Simulation summary

rutile TiO2 with 2 Al_Ti and 1 V_O per 8-f.u. cell, lowest-energy config. found, (110) film, ε_biaxial = -1%, SG Cm, ideal rutile axes a ≤ b | r2SCAN+rVV10 (remark: not checked against measurements) | a-axis length 4.528 angstrom | lattice parameter b 4.528 angstrom | c-axis lattice constant 2.924 angstrom | formula-unit volume 29.95 Å³ | maximum absolute deviation of the lattice angles α, β, γ from 90° 2.7 °
gas-phase dissociative ionization e⁻ + SiMe2(OiPr) → SiMe2 + OiPr⁺ (rearranged) + 2 e⁻ | PBE0-D3(BJ)//ωB97X-D3(BJ) (remark: not checked against measurements) | thermodynamic energy threshold E_thr at 0 K 9.48 eV
L12 AuCu3 | HSE (remark: not checked against measurements) | S_F, summed over both spins 32.2 Å⁻² | average Fermi velocity 13.0 ×10⁵ m/s | DOS at E_F 0.215 states/(eV atom)
amorphous Ga-Zn oxide (Ga:Zn = 1:5), Ga atom (neighbours O at 1.84, 1.90, 1.93, 1.93 and 2.18 Å; nearest metal Ga at 2.86 Å; 3.8 Å from the defect) at an O vacancy (charge +1; the missing O was bonded to 1 Ga and 3 Zn; nearest metals Ga at 1.7 Å, Zn at 1.9 Å, Zn at 2.5 Å, Zn at 2.7 Å and Ga at 3.2 Å) | r²SCAN (remark: a learned potential made the glass; this form is never the stable one in HSE06) | atomic s spin population ρ_s in the PAW sphere 0.001 electrons | p-orbital spin population in the atom's PAW sphere 0.002 electrons | local d spin magnetization in the PAW sphere 0.001 electrons
h-BN-like Al0.75Sc0.25N with 8.33% B substitution on the cation sublattice, layers constrained to be planar, epitaxially strained to the (0001) plane of the wurtzite phase at +1% biaxial strain, single Al32Sc12B4N48 SQS | r2SCAN+rVV10 | average effective coordination number of Al 3.7 | average length of bonds to Al 1.889 angstrom | average effective coordination number of B 2.9 | average length of bonds to B 1.523 angstrom | average effective coordination number of Sc 4.4 | average length of bonds to Sc 2.077 angstrom
the reaction 2 Ni(tmeda)Cl2(g) + 7 Al(CH3)3(g) → Ni2Al3(s) + 4 Al(CH3)2Cl(g) + 2 tmeda(g) + 13 CH3(g), tmeda: tetramethylethylenediamine | CCSD(T) with measured sublimation enthalpies and rev-vdW-DF2's formation energy of the solid | reaction enthalpy at 298 K 16.96 eV
α-cristobalite SiO2(101) terminated by 4.9 non-geminal single silanol groups per nm², reaction O-Si(SiCl3)Cl2* + H2O → O-Si(SiCl3)Cl(OH)* + HCl (co-reactant's ligand exchange; following O-H* + Si2Cl6 → O-Si(SiCl3)Cl2* + HCl; the grafted Si is bonded to one O of the surface; SiCl3 = trichlorosilyl), 1.63 nm² surface cell | r2SCAN+rVV10 (remark: this method missed its lab check on barriers) | activation energy from the adsorbed state 0.54 eV | energy of the transition state above the separated reactants -0.12 eV | ΔE‡_rev (adsorbed products) 0.62 eV
amorphous InGaZnO4 with 6.9 OH per nm², Cl atom (in Cl3HOTa; bonded to Ta) of the adsorbed product of the step O-TaCl4* + H2O → O-TaCl3(OH)* + HCl (earlier: TaCl5 binds at O-H and loses Cl as HCl), coverage 0.86 per nm² | PBEsol ΔSCF on r2SCAN+rVV10 geometries (remark: its lab check passed, but had no case like this; one small patch, and a learned potential made the glass; the surface is metastable, as it has a lower form; the product may have lower forms) | BE(Cl 2p3/2) relative to E_vac of the surface prior to adsorption (single-line experimental calibration) 203.97 eV
orthorhombic Y3Ge5, relaxed using the r2SCAN functional, a the shortest axis and b the longest | HSE06 + Boltzmann transport with a constant mean free path (remark: the same calculation in r2SCAN missed its lab check; a component's sign depends on the scattering that is assumed; so anisotropic that a polycrystal's value can lie far from the mean) | ordinary R_H (B ∥ a, B → 0, 295 K) 7.18 ×10⁻¹⁰ m³/C | initial slope dρ_H/dB of the ordinary Hall resistivity for B ∥ b at 295 K (negative if electron-like) 11.2 ×10⁻¹⁰ m³/C | R_H (ordinary, B → 0, B ∥ c, T = 295 K, negative if electron-like) 1.60 ×10⁻¹⁰ m³/C | orientation-averaged normal Hall coefficient at 295 K (low field, negative for n-type conduction) 6.67 ×10⁻¹⁰ m³/C
amorphous indium gallium zinc oxide with an atomic ratio of In:Ga:Zn = 10:1:1, Ga atom (bonded to 4 O; 3.61 Å from the defect) at an O vacancy holding one H (charge -1; as H on metal; the missing O was bonded to 3 In; nearest metals In at 2.1 Å, In at 2.1 Å, In at 3.1 Å, In at 3.6 Å and Ga at 3.7 Å) | r²SCAN (remark: such values missed their lab check; a learned potential made the glass; it may ionize in a larger cell; metals trap two of the electrons, and in HSE06 such forms are almost never as stable as charge +1; includes a lasting rearrangement of the glass) | ⁷¹Ga NMR quadrupolar coupling parameter C_Q -16.0 MHz | electric field gradient asymmetry parameter 0.26
C2H4* ⟶ CH2CH* + H* at the Ni-terminated (100) facet of δ-phase Ni2Si (lattice constants b < a < c) | RPBE//rev-vdW-DF2 (remark: not checked against measurements) | Δ_rE for separately adsorbed species 0.63 eV
diamond cubic Si, substitutional Pd impurity | HSE (remark: a further charge may be stable) | highest stable charge state 0.00 e | lowest value of q among the stable charge states -1 e